First-principles data

Sr2Ni6Sn (C2/m) by DFT (r2SCAN) → shortest Ni–X distance (X in the first shell) 2.350 angstrom, maximum distance from Ni to its first-shell neighbors 3.022 angstrom
CoPtNi6Si8 (Pm) by DFT (r2SCAN) → shortest Ni–X distance (X in the first shell) 2.250 angstrom, maximum distance from Ni to its first-shell neighbors 2.762 angstrom
Cr5NiTe8 (P2/m) by DFT (PBEsol) → shortest Ni–X distance (X in the first shell) 2.645 angstrom, maximum distance from Ni to its first-shell neighbors 2.939 angstrom